First-principles data

C at the Σ11 (332) symmetric tilt boundary about [1-10] in fcc Cu, solute coverage of 0.83 nm⁻² | r2SCAN meta-GGA (remark: this method missed its lab check) | impurity segregation energy at its preferred segregation site, relative to its preferred site in bulk copper (negative if bound): -0.93 eV